Within r2SCAN, from the Fermi surface, Sc2WC2 (space group C2/c) is found to have a mean plasma frequency of 3.07 eV.

The (10-1) surface of Nb10C7 (space group C2/m) was studied in r2SCAN, where its vacuum work function equals 3.9 eV.

WMo<sub>2</sub>O<sub>6</sub> (space group P4<sub>2</sub>/mnm) was studied in HSE06, where its calculated E<sub>g</sub> equals 1.1 eV.

chalcopyrite CuGaTe<sub>2</sub> was studied in strained cells' levels (r2SCAN, without spin-orbit coupling), where its hole deformation potential Ξ<sub>h</sub> equals 2.4 eV.

Sc<sub>2</sub>SeS<sub>2</sub> (space group Immm) was studied in r2SCAN+rVV10, where its maximum directional lattice thermal conductivity at room temperature from the Boltzmann transport equation with r2SCAN equals 13.39 W/mK.

Within HSE06, Li<sub>2</sub>SnSe<sub>3</sub> (space group C2/m) is found to have a calculated E<sub>g</sub> of 1.4 eV.

AgInS<sub>2</sub> (space group P-4m2) (temperature: 300, mass of: Ag, mass: 63.5) was studied in Boltzmann equation in r2SCAN, with Ag's mass set to 63.5, where its off-diagonal share of the phonon thermal conductivity at room temperature from r2SCAN Boltzmann transport with one atomic species assigned a different mass equals 5.32 %, its relative weight of four-phonon processes in the scattering of heat-conducting phonons at room temperature after changing the mass of one atomic species (r2SCAN Boltzmann transport) equals 45.3 %, its κ-weighted median phonon MFP at room temperature with mass substitution on one element (Boltzmann transport, r2SCAN meta-GGA) equals 10.2 nm, its lattice thermal conductivity along the a axis at room temperature from the Boltzmann transport equation in r2SCAN with the atomic mass of one element changed equals 1.91 W/mK, its phonon thermal conductivity along the b axis at room temperature from r²SCAN Boltzmann transport calculations with the mass of one atomic species modified equals 1.91 W/mK and its r²SCAN Boltzmann transport lattice thermal conductivity κ<sub>lat</sub> along c at room temperature with an artificial mass for one element equals 1.22 W/mK.

Within r2SCAN, Y<sub>2</sub>Fe<sub>2</sub>Co<sub>15</sub> (space group R-3m) is found to have a largest atom-resolved magnetic moment of 2.92 μB, a magnetic polarization J of 1.47 T, a magnitude of the spin polarisation P at the Fermi energy of 54 % and an energy gain of the FM state over the most stable alternative spin configuration of 137 meV per magnetic atom.

Within r2SCAN, from the Fermi surface, Ba2PtZn (space group Amm2) is found to have a mean plasma frequency of 3.05 eV.

Within HSE06 with spin-orbit coupling, rock salt PbS is found to have a difference between the direct and fundamental band gaps (HSE06+SOC) of 0.00 eV and a SOC-induced band gap narrowing (HSE06) of 0.51 eV.

CaB<sub>2</sub>O<sub>4</sub> (space group Pbcn) was studied in DD-r2SCANH, where its offset of the lowest direct gap above the band gap computed with DD-r²SCANH equals 0.11 eV.

Within Boltzmann equation in PET-MAD, on a structure that the potential relaxed and DFT didn't, MgGeO3 (space group C2/c) (temperature: 300) is found to have a relative coherence contribution to the lattice thermal conductivity at room temperature (BTE, machine-learned potential) of 3.99 %, a Γ<sub>4ph</sub>/Γ<sub>total</sub> of heat-carrying modes (300 K, BTE, ML potential) of 2.8 %, a κ-weighted median phonon MFP (MLIP, BTE, 300 K) of 60.8 nm, a lattice thermal conductivity κ<sub>a</sub> at room temperature (Boltzmann transport, ML potential) of 10.10 W/mK, a phononic thermal conductivity κ<sub>ph</sub> parallel to the crystallographic b axis at room temperature from the BTE with a machine learning potential (MLP) of 9.19 W/mK and a MLIP-based BTE lattice thermal conductivity along c at room temperature of 16.99 W/mK.